Computed values

amorphous hydrogenated silicon carbide (a-SiC:H) containing 42 at.% hydrogen (Si₄₀C₄₄H₆₀ model), reaction Si-C + H2S → Si-SH + H-C of one molecule with one Si-C bond, in the product, for one typical 1.86 Å Si–C bond, with the attacked Si bonded to 1 H and 3 C and the leaving C to 4 Si at 95°, 104° and 109° to the bond / r2SCAN+rVV10 (remark: the glass is a bond-switching model) / Si–C distance (attacked atom to leaving atom) 3.01 Å / Si(attacked)–S(molecule) distance 2.16 Å / distance between the attacking molecule's sulfur and the transferring hydrogen 2.67 Å / separation between the departing carbon and the hydrogen being transferred 1.09 Å